Simulation summary

formula, space group, system, functional, net spin magnetisation per cell [μB], maximum local spin moment [μB]
Cs2S3TeY2, P3m1, "V(S)⁰ defect (site 1 of 3), simulation box of 32 atoms", r2SCAN meta-GGA, 0.000, 0.000